Calculated properties

Calculations on Ga vacancy in BaNdGaO4 (P212121) with r²SCAN with HSE06 band edges (remark: further charges may be stable) yield a zero-phonon energy for electron capture at a centre of charge -2 of 3.61 eV, a structural relaxation energy after a defect of charge -2 captures an electron of 1.15 eV, an average phonon energy ⟨ħω⟩ for electron trapping at a defect of charge -2 of 42 meV, a lower limit of the Huang-Rhys parameter for electron capture at q = -2 of 27.6, a classical electron capture barrier ΔEb (initial charge -2) of 1.31 eV and a luminescence peak if a centre of charge -2 captures an electron radiatively of 2.45 eV.